DFT results

At the r2SCAN level, Al-site Rh in alpha-AlF3 (remark: this charge state isn't settled) shows a shortest Rh–F bond length, q = +2 of 1.86 Å, a displacement of Rh from the lattice site in charge state +2 of 0.01 Å, a shortest Rh–F bond length, q = +1 of 1.91 Å, a displacement of Rh from the lattice site in charge state +1 of 0.00 Å, a shortest Rh–F bond length, q = 0 of 1.97 Å and a displacement of Rh from the lattice site in charge state 0 of 0.01 Å.